Computed values

(110) surface of CuBr, top Cu atom (originally bonded to 3 Br) carrying 1 Cl (the surface has 1 Br fewer), surface unit cell of 1.78 nm² by r²SCAN+rVV10 (remark: the whole slab distorted, so it may not be the real surface) => Bader charge on Cu 0.54 e, outward movement of the Cu atom -0.01 Å, shortest copper–surface bond length 2.35 Å, Nb(Cu–surface), remaining 2